First-principles data

Sr₃MgGe₂O₈ [C2/c] by HSE06 -> calculated minimum vertical gap between the valence and conduction bands 5.66 eV
AlSn₁₅O₃₂ [Fmmm] by PBEsol -> calculated band gap 0.0 eV
Sc₂NiGe [P2₁/m] by r2SCAN+rVV10 -> B0 101 GPa
orthorhombic LaYO₃ [Pnma] by HSE06 (on a learned potential's structures, which DFT didn't relax again where its forces were small, with any size correction from that potential's own relaxations, and in HSE06's lattice) -> copper interstitial migration energy along the most favorable pathway (HSE06) 0.298 eV
VMnFe₄Si₂ [R3̄m], (011̄5) surface plane by r²SCAN -> work function φ 4.2 eV
β-Y2Si2O7 [C2/m] by r²SCAN -> crystallographic density Dx 4.01 g/cm^3, decomposition energy (negative if stable) -23 meV atom⁻¹, cohesive energy 6.91 eV atom⁻¹ [measured: density = 4.02 g/cm³ (β, theoretical (X-ray) density)]
Ag(C₄H₆N₂S)(NO₃) [P1̄] by HSE06 -> calculated minimum vertical gap between the valence and conduction bands 4.19 eV, calculated band gap with SOC 4.14 eV
Ce₂Ni₂Rh₄B [I4/mmm] by r²SCAN -> crystallographic density Dx 10.28 g/cm^3, decomposition energy (negative if stable) -32 meV atom⁻¹, cohesive energy 5.73 eV atom⁻¹, density of states at the Fermi level 0.38 per eV per atom
Ti3SnO8 [Immm] by HSE06 -> calculated minimum vertical gap between the valence and conduction bands 3.44 eV, crystallographic density Dx 5.03 g/cm^3, decomposition energy (negative if stable) 50 meV atom⁻¹
ScIrO₄ [P2₁/c], magnesium interstitial (Mgᵢ) by r²SCAN (remark: may include the filling of a band) -> Eb of one added Mg atom 3.63 eV, insertion voltage V_ins (one Mg atom added) 1.81 V
Ti₈C₅ [R3̄m], (011̄2) surface plane by the study of a molecule's splitting in DFT (r2SCAN, on a path from the gas that only a learned potential relaxed) (remark: on the Ti2C side of (01−12)) -> energy barrier for dissociating gaseous H₂O on the surface (r²SCAN) 0.00 eV
Cu₁₆Fe₈Si₇AsSe₃₂ [C2] by r²SCAN -> modulus of rigidity (G) 26 GPa, modulus of elasticity 69 GPa
FeB-type TiSi [Pnma], dilute Sn impurity by r²SCAN -> enthalpy of solution of Sn substituting for Si 1.46 eV, heat of solution of tin on the silicon sublattice at the solubility limit 1.46 eV, volume change per Sn atom substituting for Si 10.9 Å³, binding energy E_bind of the Sn–vacancy pair (Sn on the Si sublattice) 0.97 eV
Li₂CaSn₄ [I4/mmm] by r²SCAN -> net magnetic moment μ 0.0 μ_B/atom
Mg₂Sc₂Ti₂O₉ [P3̄c1] by r2SCAN+U+rVV10 -> formation enthalpy -3.5 eV atom⁻¹
Mg₈AlSn₇As₁₆ [I4̄] by r²SCAN -> net magnetic moment μ 0.0 μ_B/atom